Computed values

| Formula | Space group | Case | Method | Remark | Result |
|---|---|---|---|---|---|
| silicon carbodiimide nitride | Aea2 | Gd-for-Si substitution (Gd_Si) | r²SCAN | this charge state isn't settled | Bader charge of the Gd atom (defect charge +3) 2.13 e; Bader charge of the Gd atom (defect charge -1) 2.10 e |
| magnesium monoxide | - | Gd-for-Mg substitution (Gd_Mg) | r²SCAN | - | Bader charge of the Gd atom (defect charge +1) 2.05 e |
| B-ditantalum pentoxide | - | Gd-for-Ta substitution (Gd_Ta) | r²SCAN | - | Bader charge of the Gd atom (defect charge 0) 2.24 e; Bader charge of the Gd atom (defect charge -2) 2.24 e |